DFT results

Crystal	Symmetry	Case	Method	Remark	net spin magnetization summed over all Hf sites [electrons]	net spin magnetization summed over all Ni sites [electrons]	net spin magnetization summed over all O sites [electrons]
monoclinic hafnium(IV) oxide	P2_1/c	point defect Ni_Hf, charge state +1, total spin 1/2, approximate point group C1	r2SCAN on HSE06 geometries	a lower, rearranged state exists; the ground state is unsure	-0.03	-0.01	1.03